| Compound | Space group | Functional | Remark | Formation energy referenced to the R3m phases of SnSi$_3$ and SnPb$_3$ [meV atom⁻¹] |
|---|---|---|---|---|
| SnPb$_2$Si | R3m | HISS | doubtful: the cell and its end members may not have kept one structure | 164.5 |